Calculated properties

Within HISS, a C DB (3 Si back-bonds) with P on the C site, Al2O3/4H-SiC(0001) near-interface (1.1 Å into the 4H-SiC from its (000-1) carbon-face interface with Al2O3 (interface 2)) (remark: one site in one model; shallow levels aren't counted) is found to have a thermodynamically stable charge state over the entire 4H-SiC band gap of 0.00 e.